Calculated properties

We ran r²SCAN on the interstitial-interstitial H–O complex in ruthenium (space group P63/mmc) (supercell size: 96 sites) and found that its H–O interatomic distance (most energetically favourable geometry identified) is 4.14 angstrom.
We ran ωB97X-D3(BJ) on the transition state of the gas-phase protolysis Ir(acac)(cod) + HCOOH → Ir(HCOO)(cod) + Hacac (singlet path; Hacac: acetylacetone (enol), acac: acetylacetonate, cod: 1,5-cyclooctadiene) and found that its H···O separation in the nascent bond is 1.26 angstrom and its Mayer bond index for the forming H-O bond is 0.44.